Computed values

We ran DFT (r2SCAN) on rhombohedral Al4 Hg1 S1 Sb4 (space group R3m) and found that its incompressibility is 55 GPa. When trigonal Be3 S3 Se1 Zn1 (space group P3m1) is calculated with MACE-MPA-0 (machine-learned potential), the incompressibility is 82 GPa. When cubic As1 Ba2 O6 Sc1 (space group Fm-3m) is calculated with PET-OMat-S (machine-learned potential), the incompressibility is 143 GPa. When rhombohedral K2 O6 Sn1 Te1 (space group R3) is calculated with SevenNet-l3i5 (machine-learned potential), the incompressibility is 60 GPa.